{"compound": "MgV6O5F19", "space_group": "P1, #1", "method": "r2SCAN+U+rVV10 shifted to the HSE06 gap", "refractive index at long wavelengths": 1.81, "electronic permittivity": 3.29, "refractive index at 589 nm": 1.87, "birefringence at long wavelengths": 0.089, "birefringence at 589 nm": 0.123, "Abbe number": 17}
{"compound": "Cs2(UO2)2(SO4)3", "space_group": "P-421m", "method": "r2SCAN", "nearest neighbours (S–O) [Å]": 1.44, "nearest neighbours (U–O) [Å]": 1.76, "nearest neighbours (Cs–O) [Å]": 3.10}
{"compound": "LuNiH4", "space_group": "Cmcm", "method": "r2SCAN", "states at the Fermi level [per eV per atom]": 0.13}
{"compound": "intermetallic ZnIn6Sn", "space_group": "C2/m, #12", "system": "Sn-119 Mossbauer data", "method": "r2SCAN", "isomer shift against CaSnO3 or SnO2 (Sn) [mm/s]": 2.77, "quadrupole splitting (Sn) [mm/s]": 0.52, "field gradient Vzz (Sn) [×10²¹ V/m²]": -6.05, "field gradient's asymmetry (Sn)": 0.48}
{"compound": "AgRh2F12", "space_group": "P-1", "method": "r2SCAN+rVV10", "states at the Fermi level [per eV per atom]": 0.17}
{"compound": "SrLaMo2O8", "space_group": "I-4", "method": "r2SCAN+U", "energy above hull [meV/atom]": 30, "density [g/cm³]": 5.25}
{"compound": "LaCuMgSe3 (lanthanum copper magnesium selenide)", "space_group": "P21/m, #11", "method": "r2SCAN", "gap slope with pressure [meV/GPa]": -12.2, "theoretical gap slope with log volume [eV]": 0.69, "theoretical least direct gap slope with log volume [eV]": 0.35, "hydrostatic bulk modulus [GPa]": 56.4}
{"compound": "Nb2WTe4Se2", "space_group": "R3m, #160", "method": "r2SCAN+rVV10", "mean Bader charge (Nb) [e]": 1.15, "mean Bader charge (W) [e]": 1.23, "mean Bader charge (Te) [e]": -0.57, "mean Bader charge (Se) [e]": -0.62}
{"compound": "Rb3BiV2O8 (rubidium bismuth vanadium oxide)", "space_group": "P-3m1, #164", "method": "r2SCAN", "hole mass (in the ab plane) [m_e]": 8.0}
{"compound": "intermetallic La2PdSn", "space_group": "Amm2, #38", "method": "r2SCAN", "reflectance (450 nm) [%]": 41, "reflectance (550 nm) [%]": 46, "reflectance (633 nm) [%]": 51, "reflectance (650 nm) [%]": 51}
{"compound": "PbUNbO6", "space_group": "P-31c", "method": "HSE06", "sizes of the largest moments within atomic spheres (U) [μB]": 0.89}
{"compound": "intermetallic ZrTaMn", "space_group": "Imma, #74", "method": "r2SCAN", "net moment [μB/atom]": 0.00}